r2SCAN+rVV10 predicts that the reaction Ge-H* + MoF6 → Ge-F* + MoHF5 on H-terminated Si0.5Ge0.5(100)-(2×1) (one H per dimer atom) (in-plane cell area 1.22 nm²) (remark: one random arrangement of the alloy) has a length of the Ge-F bond created by the reaction, measured in the product of 1.76 Å.